Computed values

a trigonal BaMg$_{2}$P$_{2}$(0001)/tetragonal tin dioxide (101) stack was studied in r2SCAN+rVV10 with HSE06 band edges, where its valence offset (film less substrate) equals 2.40 eV and its conduction offset (film less substrate) equals 1.30 eV.
Within r2SCAN+rVV10, P42/mmc PtS(112) on P21/c TaON(100), fit 2 is found to have a work of separation of 0.653 J/m², a shortest distance across of 2.09 Å and an interface dipole of 0.826 eV.